Crystal; Space group; System; Theory; Remark; Result
ordered Sn0.5Si0.5S2; No. 115; -; PET-MAD-S 1.6+D3(BJ) (machine-learned potential); -; V/N 23.3 Å3/atom
ordered In0.25Ga0.75Se; No. 156; Bi at the Se position (Bi_Se) (site 4 of 4), 1 in 16; r2SCAN+D3(BJ); doubtful; "total spin magnetic moment of the cell 0.334 Bohr magnetons; largest atomic spin magnetic moment 0.031 Bohr magnetons"
ordered Sn0.2Si0.7Ge0.1; No. 8; -; DFT-PBEsol; -; ΔHf 0.08 eV per atom
Fe1 Li1 P1; No. 129; Cu at the Fe position (Cu_Fe), 1 in 8; DFT-PBEsol; -; energy of substitution 0.83 eV